Calculated properties

When CsCdP3O6 (R3) is calculated with MACE-MPA-0 (machine-learned potential), the second-order elastic constant C44 is 17.94 GPa, the VRH Poisson's ratio is 0.336, the longitudinal wave velocity of the polycrystalline aggregate is 3.647 km/s, the transverse wave speed cT in a polycrystalline solid is 1.813 km/s and the Debye temperature from elastic wave velocities is 228.8 K.
We ran PET-MAD-S 1.6 (machine-learned potential) on tetragonal BaYSb (I4/mmm) and found that its second-order elastic constant C44 is 18.31 GPa, its VRH Poisson's ratio is 0.267, its longitudinal wave velocity of the polycrystalline aggregate is 3.526 km/s, its transverse wave speed cT in a polycrystalline solid is 1.988 km/s and its Debye temperature from elastic wave velocities is 199.4 K.
When tetragonal HfGeS4 (I4_1/a) is calculated with SevenNet-l3i5 (machine-learned potential), the second-order elastic constant C44 is 26.91 GPa, the VRH Poisson's ratio is 0.351, the longitudinal wave velocity of the polycrystalline aggregate is 5.040 km/s, the transverse wave speed cT in a polycrystalline solid is 2.413 km/s and the Debye temperature from elastic wave velocities is 299.0 K.
We ran SevenNet-l3i5 (machine-learned potential) on rhombohedral Al7As4Sb3 (R3) and found that its second-order elastic constant C44 is 22.23 GPa, its VRH Poisson's ratio is 0.319, its Vickers hardness predicted by an empirical model is 3.692 GPa, its longitudinal wave velocity of the polycrystalline aggregate is 4.926 km/s, its transverse wave speed cT in a polycrystalline solid is 2.539 km/s and its Debye temperature from elastic wave velocities is 283.2 K.